DFT results

1. Ca5Ga2Al3Sn (space group P-6m2, no. 187): r2SCAN mean Bader basin volume V_Bader of Ca 15.9 Å³, mean Bader basin volume V_Bader of Ga 35.4 Å³, mean Bader basin volume V_Bader of Al 20.6 Å³, mean Bader basin volume V_Bader of Sn 57.3 Å³
2. 54R-zinc sulphide: r2SCAN electron effective mass in the ab plane 0.21 mₑ, electron effective mass along [001] 0.23 mₑ [measured: ZnS (wurtzite, P63mc): electron mass 0.28 m_e (in the basal plane), electron mass 0.28 m_e (along c)]
3. NaHgCl3 (space group Pnma): HSE06 theoretical minimum direct band gap 4.11 eV, theoretical band gap including spin-orbit coupling 3.88 eV, theoretical minimum direct band gap with spin-orbit coupling 4.10 eV
4. laurionite-type lead iodide hydroxide: r2SCAN shifted to the HSE06 gap with spin–orbit coupling a-axis refractive index at 589 nm 2.48, refractive index nb at 589 nm 2.54, index of refraction along c at a wavelength of 589 nm 2.65
5. Ba3MnMo2O9 (space group C2, no. 5): r2SCAN+U atomic volume 13.8 Å³ per atom
6. YAgSi (space group P21/m, no. 11): r2SCAN ρ × λ (worst axis) 242 ×10⁻¹⁶ Ω m²
7. Cs3LiTh2S6 (space group C2/m): r2SCAN+rVV10 energy separation ΔE to the next valence band 0.00 eV
8. GdNpPO (space group Pmc21): r2SCAN 5d orbital population per Gd atom (occupied states) 1.8, occupied Gd 5d band centre relative to the VBM -3.10 eV, 4f orbital population per Gd atom (occupied states) 7.1, occupied Gd 4f band centre relative to the VBM -5.52 eV, 6d orbital population per Np atom (occupied states) 1.9, occupied Np 6d band centre relative to the VBM -3.51 eV